First-principles data

crystal & symmetry & method & calculated E$_{gap}$ [eV] \\
\hline
monetite (calcium hydrogen phosphate) & P1 & HSE06 & 7.38 \\
copper nickel telluride CuNi$_2$Te$_4$ & Fd$\bar{3}$m & HSE06 & 0.00 \\
Ba6AgIn2N & P21/c & r2SCAN & 0.00 \\
RuC$_4$O$_4$F$_6$ & P$\bar{1}$ & HSE06 & 2.11 \\